crystal & case & functional & remark & ¹⁷O C_Q [MHz] \\
\hline
InGaZnO$_4$ in a low-density amorphous state at 5.53 g/cm³ & O atom (bonded to 3 In and 1 Zn at 1.98 to 2.27 Å), melt-quench model no. 5, without defects & HSE06 on r2SCAN geometries & such values missed their lab check; a learned potential made the glass; the sign means little, as η is near 1 & 2.21 \\